First-principles data

Crystal; Case; Theory; Remark; Minimum principal component of the elastic dipole tensor for q = 0 (positive = expansive) [eV]; Second-largest principal component of the elastic dipole tensor for charge state 0 (positive if the defect expands the lattice) [eV]; Largest eigenvalue of the defect force-dipole tensor at charge 0 (positive when the defect expands the lattice) [eV]
beta-carborundum; Si vacancy, most stable configuration of each charge state; r2SCAN meta-GGA; "the spin is unsure; not checked against measurements"; 3.1; 5.6; 5.6